Simulation summary

With DFT (r2SCAN), we obtain for Sn(Ga) in a sheet of nickel thiogallate (1-in-8 replacement) (remark: not the ground state; doubtful) an E_vac − EF of 4.3 eV.
With DFT-LDA, we obtain for HfSnO4 [Cmmm, no. 65] an E_f of -3.0 eV per atom.
With DFT (PBEsol), we obtain for Nb(V) in VMoB4 [Pmmm, no. 47] (1-in-4 replacement) a lattice constant a of 3.035 angstrom, a unit-cell parameter b of 3.137 angstrom, a lattice parameter c of 5.261 angstrom, a ⟨d⟩ from the doped site to its 12 NNs of 2.378 angstrom and a relative change in volume per atom of 2.177 %.
With DFT (PBE), we obtain for ordered GaP0.5Sb0.5 [P3m1, no. 156] a mean atomic volume of 25 Å³/atom.
With DFT-LDA, we obtain for Sn(Zr) in cubic perovskite barium zirconium oxide (1-in-8 replacement) a substitution energy E_sub of 5.2 eV.
With DFT (PBEsol), we obtain for Na2Li2ScNbN4 [Pm, no. 6] (remark: doubtful: the cell and its end members may not have kept one structure) a mixing enthalpy with respect to P2/m Li4ScNbN4 and P2/m Na4ScNbN4 of 21.90 meV atom⁻¹.
With DFT (PBEsol), we obtain for V(Si)^0 in ordered Sn0.5Si0.5O2 [Cmmm, no. 65] (calculated in a cell of 24 atoms) a theoretical max. energy gap near EF of 2.195 eV and a theoretical energy gap between occupied and unoccupied states of 0.000 eV.
With PET-MAD-S 1.6+D3(BJ) (machine-learned potential), we obtain for ordered Ge1.5Si1.5N4 [C2, no. 5] an E_f of -0.7 eV per atom.
Calculations on V(Ge)^0 (site 2 of 2) in germanium [P4_32_12, no. 96] (calculated in a cell of 24 atoms) with DFT-LDA yield a theoretical energy gap between occupied and unoccupied states of 0.000 eV.
Calculations on Al(As)^0 (site 6 of 6) in In2Ga3AlAs6 [P1, no. 1] (calculated in a cell of 24 atoms) with DFT (r2SCAN) (remark: doubtful: the moment doesn't fit the electron count, so bands are partly filled on this k-mesh) yield a net spin magnetization integrated over the cell of 0.761 μB and a largest local spin magnetic moment μ_spin of 0.065 μB.
With DFT (PBEsol), we obtain for a sheet of ordered In0.25Ga0.75S a mean NN distance of 2.365 angstrom, a vertical height h between the lowest and highest atoms of 4.908 angstrom, a lattice constant a of 3.641 angstrom, a unit-cell parameter b of 6.319 angstrom, an average distance between In and its 4 nearest neighbours of 2.511 angstrom and an average distance between Ga and its 4 nearest neighbours of 2.395 angstrom.
With DFT (PBE), we obtain for Sc(Zr) in ZrCo2 [Fd-3m, no. 227] (1-in-8 replacement) a density of electronic states g(E) within roughly 0.4 eV on either side of the Fermi level of 1.192 states/eV per atom.